Simulation summary

| Compound | Space group | Case | Theory | Result | experimental value |
|---|---|---|---|---|---|
| Ga3P2As | Imm2, orthorhombic | +2.4% axial strain in the [001] direction | PET-OMAD-S+D3(BJ) (machine-learned potential) | volume 20.5 Å³/atom | - |
| L10 FePd | P4/mmm | - | PBEsol | lowest optical phonon at the zone centre (negative if imaginary) 174.9 cm⁻¹ | - |
| CaCl2 | Fm-3m, cubic | sheared by +2.25% between the [110] and [001] axes | GW (G₀W₀@PBE) | calculated smallest direct gap 7.744 eV | unstrained CaCl2 (Pnnm): band gap 10.5 eV (single crystal, XPS and quantum yield) |
| BaEuNi4P4 | C2/m, monoclinic | - | PBEsol | formation energy -0.86 eV/atom | - |